Calculations on N (interstitial) at the CoSi2/3C-SiC coincidence interface ((111)∥(111), both Si-terminated) (one solute atom per 1.10 nm², matched at 9:13 surface cells, rotated by 13.9°, SiC strained by 1.5% and 1.5%) with r²SCAN (remark: not checked against measurements; an idealized interface, with no sites tried inside the SiC) yield a segregation energy from its most stable form, which pushes one Co off its site into an interstice, in bulk CoSi2 (negative if bound) (most stable site) of -1.97 eV.